a shorted capacitor of polar (Pca21) Hf0.5Zr0.5O2 (111) between Ru(0001) electrodes (6 cation planes thick, ordered alloy, hcp Ru strained to fit the film, abrupt single-domain model, polarization counted from cubic fluorite, with Sc in place of all the outermost cations and 1/2 O removed for each outermost cation at its top interface, polarized away from the top interface) was studied in r2SCAN+rVV10 (remark: not checked against measurements), where its Δ(E_CBM − EF) at the top interface relative to the stoichiometric termination equals 0.36 eV. EtOH adsorbed on fluorinated wurtzite ZnO(0001), with 5.6 bridging F per nm² (coverage 0.92 per nm², intact) was studied in r2SCAN+rVV10 (remark: not checked against measurements; the slab has an unscreened polarization field; a bond of the surface opens), where its adsorbate binding energy Eb (more negative = stronger binding) equals -1.41 eV.